First-principles data

* single layer of WS₂, one impact of a neutral 5 eV H atom, perpendicular impact aimed 0.49 Å off the topmost S and 1.42 Å off W 1.6 Å under the top, slab held at 0 K, depths counted downward from the highest host atom, negative above it: r²SCAN molecular dynamics (remark: one trajectory, not a mean) substrate kinetic energy Ek at 0.3 fs 0.00 eV, substrate kinetic energy Ek at 2.3 fs 0.00 eV, substrate kinetic energy Ek at 4.3 fs 0.00 eV, substrate kinetic energy Ek at 6.4 fs 0.00 eV, substrate kinetic energy Ek at 7.8 fs 0.10 eV, substrate kinetic energy Ek at 9.2 fs 0.30 eV
* Si₃N₄ (amorphous, with F and NH, rearranged), one impact of a neutral 25 eV Br atom, normal incidence aimed 1.77 Å from H and 1.30 Å from N, the first 0.7 Å above the top and the second at the top, slab at 0 K, host's highest atom as depth zero with negative values above it: r²SCAN molecular dynamics (remark: one trajectory, not a mean; a learned potential made the glass) substrate kinetic energy Ek at 47.3 fs 7.28 eV, substrate kinetic energy Ek at 67.6 fs 12.78 eV, substrate kinetic energy Ek at 148 fs 8.65 eV, substrate kinetic energy Ek at 269.7 fs 7.58 eV, substrate kinetic energy Ek at 390.7 fs 5.18 eV, substrate kinetic energy Ek at 470.8 fs 5.66 eV
* single layer of WSe₂, one impact of a neutral 15 eV Ar atom, normal incidence (polar angle 0°), impact parameter 0.1 Å to the highest atom (Se), 0.10 Å to top Se and 1.81 Å to W 1.7 Å below the top, slab temperature 0 K, depths below the host's topmost atom, negative above: r²SCAN molecular dynamics (remark: one trajectory, not a mean) substrate kinetic energy Ek at 1.3 fs 0.00 eV, substrate kinetic energy Ek at 8.9 fs 0.00 eV, substrate kinetic energy Ek at 16.6 fs 0.01 eV, substrate kinetic energy Ek at 25 fs 0.29 eV, substrate kinetic energy Ek at 31.4 fs 2.30 eV, substrate kinetic energy Ek at 49.9 fs 5.59 eV
* α-quartz SiO₂(0001), geminal silanol density 9.7 nm⁻², loaded with 2.8 nm⁻² HF, one impact of a neutral 50 eV Ar atom, incident along the normal, on a line that passes 1.49 Å from H 2.4 Å above the top and 1.65 Å from O 1.6 Å above the top, slab at 0 K, depths below the host's highest atom, negative above it: r²SCAN molecular dynamics (remark: the total energy wasn't well conserved; one trajectory, not a mean) substrate kinetic energy Ek at 27.6 fs 8.73 eV, substrate kinetic energy Ek at 29.6 fs 13.75 eV, substrate kinetic energy Ek at 47.8 fs 29.09 eV, substrate kinetic energy Ek at 94.3 fs 18.03 eV, substrate kinetic energy Ek at 175 fs 17.56 eV, substrate kinetic energy Ek at 252.1 fs 15.33 eV
* F-terminated Si(100)-(2×1) (one F per dimer atom), one impact of a neutral 50 eV Ar atom, incident 75° off normal, on a line 1.24 Å from F 1.5 Å above the top and 0.74 Å from F 1.5 Å above the top, slab at 0 K, depth measured down from the highest host atom, negative above it: r²SCAN molecular dynamics (remark: one trajectory, not a mean) substrate kinetic energy Ek at 26 fs 0.07 eV, substrate kinetic energy Ek at 30.2 fs 0.15 eV, substrate kinetic energy Ek at 35.5 fs 1.67 eV, substrate kinetic energy Ek at 43.7 fs 4.69 eV, substrate kinetic energy Ek at 61.8 fs 3.86 eV, substrate kinetic energy Ek at 80.1 fs 3.52 eV
* fluorinated monoclinic HfO2(-111), with 18.3 F per nm², one impact of a neutral 75 eV Ar atom, incident along the normal, aimed at a point 0.1 Å from the highest Hf atom, on a line that passes 0.54 Å from F 1.8 Å above the top and 0.10 Å from Hf at the top, slab at 0 K, depths below the host's highest atom, negative above it: r²SCAN molecular dynamics (remark: one trajectory, not a mean) substrate kinetic energy Ek at 20.7 fs 37.59 eV, substrate kinetic energy Ek at 27.9 fs 31.91 eV, substrate kinetic energy Ek at 50.5 fs 35.90 eV, substrate kinetic energy Ek at 70.8 fs 32.47 eV, substrate kinetic energy Ek at 92.3 fs 18.82 eV, substrate kinetic energy Ek at 113.7 fs 14.28 eV
* initially bare W(110) after adding 14.2 O per nm², one impact of a neutral 15 eV Ar atom, θ = 0°, impact point 0.1 Å from the topmost atom, O, trajectory 0.11 Å from O sitting 1.2 Å above the top and 1.60 Å from top-level W, T = 0 K, depth measured downward from the host's top atom, negative above it: r²SCAN molecular dynamics (remark: one trajectory, not a mean) substrate kinetic energy Ek at 91.1 fs 2.72 eV, substrate kinetic energy Ek at 105.8 fs 3.26 eV, substrate kinetic energy Ek at 120.4 fs 4.12 eV, substrate kinetic energy Ek at 162 fs 3.90 eV, substrate kinetic energy Ek at 327.2 fs 4.28 eV
* bare TiN(100), one impact of a neutral 50 eV Ar atom, incident at 30° from the normal, on a line that passes 0.06 Å from N at the top and 1.98 Å from Ti 0.2 Å below the top, slab at 0 K, depths below the host's highest atom, negative above it: r²SCAN molecular dynamics (remark: one trajectory, not a mean) substrate kinetic energy Ek at 262.2 fs 10.29 eV, substrate kinetic energy Ek at 428.2 fs 7.52 eV
* monolayer graphene in vacuum, one impact of a neutral 5 eV Cl atom, normal incidence, impact parameters 1.10 and 1.11 Å to two top-layer C atoms, slab at 0 K, depth measured from the topmost host atom, positive inward: r²SCAN molecular dynamics (remark: one trajectory, not a mean) substrate kinetic energy Ek at 122.1 fs 2.46 eV
* clean Mo(110), one impact of a neutral 75 eV Ar atom, at normal incidence, aiming point 0.1 Å from the highest Mo atom, line of incidence 0.10 Å from surface Mo and 1.47 Å from Mo at a depth of 2.1 Å, substrate at 0 K, depths relative to the highest substrate atom, positive into the substrate: r²SCAN molecular dynamics (remark: one trajectory, not a mean) substrate kinetic energy Ek at 22.6 fs 53.15 eV, substrate kinetic energy Ek at 30.3 fs 45.77 eV, substrate kinetic energy Ek at 37.5 fs 40.12 eV, substrate kinetic energy Ek at 44.8 fs 42.95 eV, substrate kinetic energy Ek at 52.1 fs 36.51 eV, substrate kinetic energy Ek at 95.5 fs 22.44 eV